DFT results

corundum (Al2O3), hafnium–vacancy defect pair (Hf_Al–V_O), ground-state structure at each charge state q | r2SCAN meta-GGA (remark: the spin is unsure; the supercell may bias an open shell's anisotropy; not checked against measurements) | lowest principal value of the elastic dipole (positive if it expands the crystal) (charge -1, Fermi level at the valence band top): 7.0 eV | middle principal value of the elastic dipole (positive if it expands the crystal) (charge -1, Fermi level at the valence band top): 17.1 eV | highest principal value of the elastic dipole (positive if it expands the crystal) (charge -1, Fermi level at the valence band top): 22.9 eV